Computed values

[r2SCAN] strontium ruthenium tantalum oxide (Sr2RuTaO6) (P21/c), (111) surface plane: surface energy γ = 1.47 J/m2
[Boltzmann equation in r2SCAN] Nd2O2S (P-3m1): proportion of κL due to wave-like phonon tunnelling at 300 K (Boltzmann equation, r2SCAN) = 0.63 %, κL anisotropy (max/min) at 300 K from the r²SCAN phonon BTE = 1.43, smallest principal value of the lattice thermal conductivity tensor at 300 K from the Boltzmann transport equation with r²SCAN = 10.92 W/(m·K), average phonon linewidth-to-frequency ratio at 300 K from the Boltzmann transport equation with r2SCAN = 1.22 %, average lattice thermal conductivity at 300 K (r2SCAN) = 14.05 W/(m·K)
[r2SCAN] BeP4Si2Zn (I-42m): volume per atom = 17.7 Å3/atom
[HSE06] calcium ferrite-type Al2MgO4: calculated E_gap = 7.14 eV